Computed values

BaGa3Ge (I4mm, #107); r2SCAN; elastic constant (C11): 81.3 GPa; elastic constant (C12): 52.8 GPa; elastic constant (C13): 30.4 GPa; elastic constant (C33): 97.5 GPa; elastic constant (C44): 45.8 GPa; elastic constant (C66): 37.5 GPa
C10H22Cl2N2O4 (P-1, #2); r2SCAN+rVV10; elastic constant (C44): 2.7 GPa; elastic constant (C55): 9.2 GPa; elastic constant (C66): 5.7 GPa; elastic constant (C14): 0.8 GPa; elastic constant (C15): -3.0 GPa; elastic constant (C16): -2.9 GPa
MnPd4Pt (Cmmm, #65); r2SCAN; elastic constant (C44): 95.2 GPa; elastic constant (C55): 97.5 GPa; elastic constant (C66): 95.3 GPa
Pd3AgZn (C2/m); r2SCAN; elastic constant (C46): -8.4 GPa
Ag2As3 (C2/m); r2SCAN; elastic constant (C46): 0.6 GPa
CaMgGe (P4/nmm, #129); r2SCAN; elastic constant (C11): 113 GPa; elastic constant (C12): 7.2 GPa; elastic constant (C13): 29.7 GPa; elastic constant (C33): 91.1 GPa; elastic constant (C44): 39.4 GPa; elastic constant (C66): 36.1 GPa
Ni4GeB (C2/c, #15); r2SCAN (remark: elastically unstable); elastic constant (C46): 36.5 GPa
MgZrCo (Cmcm, #63); r2SCAN; elastic constant (C11): 147 GPa; elastic constant (C12): 26.7 GPa; elastic constant (C13): 57.7 GPa; elastic constant (C22): 97.6 GPa; elastic constant (C23): 56.2 GPa; elastic constant (C33): 115 GPa
C7H5MnNO5 (P2_1/c, #14); r2SCAN+rVV10; elastic constant (C44): 37.2 GPa; elastic constant (C55): 12.3 GPa; elastic constant (C66): 8.4 GPa; elastic constant (C15): -2.9 GPa; elastic constant (C25): 6.4 GPa; elastic constant (C35): 7.6 GPa
Y12Fe6Sn (Im-3, #204); r2SCAN; elastic constant (C11): 84.6 GPa; elastic constant (C12): 40.1 GPa; elastic constant (C44): 29.9 GPa
SrZn (Cmcm, #63); r2SCAN; elastic constant (C11): 32.7 GPa; elastic constant (C12): 21.8 GPa; elastic constant (C13): 25.5 GPa; elastic constant (C22): 29.3 GPa; elastic constant (C33): 44.6 GPa; elastic constant (C44): 11.9 GPa
MnInZrS3 (Cmcm, #63); r2SCAN; elastic constant (C11): 79.0 GPa; elastic constant (C12): 8.9 GPa; elastic constant (C13): 23.2 GPa; elastic constant (C22): 34.8 GPa; elastic constant (C23): 18.6 GPa; elastic constant (C33): 145 GPa
Ti5Ta4W2 (P-1, #2); r2SCAN; elastic constant (C45): 3.7 GPa; elastic constant (C46): 1.1 GPa; elastic constant (C56): 3.8 GPa
ScMo3 (Immm, #71); r2SCAN; elastic constant (C11): 295 GPa; elastic constant (C12): 119 GPa; elastic constant (C13): 158 GPa; elastic constant (C22): 271 GPa; elastic constant (C23): 136 GPa; elastic constant (C33): 270 GPa
Ni9CuSn2 (P4/mmm, #123); r2SCAN; elastic constant (C11): 254 GPa; elastic constant (C12): 157 GPa; elastic constant (C13): 160 GPa; elastic constant (C33): 248 GPa; elastic constant (C44): 111 GPa; elastic constant (C66): 104 GPa
SrLaAgTe3 (P2_1/m, #11); r2SCAN+rVV10; elastic constant (C11): 47.3 GPa; elastic constant (C12): 25.3 GPa; elastic constant (C13): 29.4 GPa; elastic constant (C22): 77.0 GPa; elastic constant (C23): 23.6 GPa; elastic constant (C33): 56.8 GPa